Simulation summary

Cs$_2$BrCl (space group P4/mmm, no. 123)
functional: PBEsol
ε$_∞$ (isotropic average): 3.080
polarization-averaged long-wavelength refractive index: 1.755
optical anisotropy Δn (n$_e$ − n$_o$): 0.003

ScInGa$_2$N$_4$ (space group Pm, no. 6)
functional: r²SCAN
ε$_∞$ (isotropic average): 6.175

MgZnTe$_2$ (space group P$\bar{4}$m2, no. 115)
functional: PBE
ε$_∞$ (isotropic average): 7.072

SiGe$_5$N$_8$ (space group R$\bar{3}$m, no. 166)
functional: PBE
ε$_∞$ (isotropic average): 6.723

MgCdIn4O8 (space group F-43m)
functional: PBE
ε$_∞$ (isotropic average): 4.501
polarization-averaged long-wavelength refractive index: 2.122
optical anisotropy Δn (n$_e$ − n$_o$): 0.000

Ba$_2$ZrPbO$_6$ (space group I4/m, no. 87)
functional: PBEsol
ε$_∞$ (isotropic average): 5.290
polarization-averaged long-wavelength refractive index: 2.300
optical anisotropy Δn (n$_e$ − n$_o$): 0.026

NaI (space group Fm$\bar{3}$m, no. 225)
functional: PBE
ε$_∞$ (isotropic average): 3.325
polarization-averaged long-wavelength refractive index: 1.823
optical anisotropy Δn (n$_e$ − n$_o$): 0.000
experiment: electronic permittivity = 2.91 (NaCl structure, square of refractive index), refractive index = 1.85 (emission peak 415 nm)

Ti2SiGeN4O2 (space group P1)
functional: PBEsol
ε$_∞$ (isotropic average): 4.876
polarization-averaged long-wavelength refractive index: 2.208